{"formula": "B6LiSi7", "sg": "No. 64", "case": "compare: mixture", "xc": "PBEsol against the same mixture relaxed again", "E(compound) − E(competing-phase mixture) in PBEsol [meV per atom]": 48}
{"formula": "Ge2SeS", "sg": "P21/m", "xc": "r2SCAN+D4", "mass density [g/cm³]": 4.71, "signed distance to the hull of all other phases (positive above) [meV per atom]": 23}